Simulation summary

r²SCAN predicts that cubic HfFe2 [#227] (up-up-down-down magnetic structure) (remark: doubtful) has a total energy with respect to the ferromagnetically initialised state of 402.4 meV per Fe atom.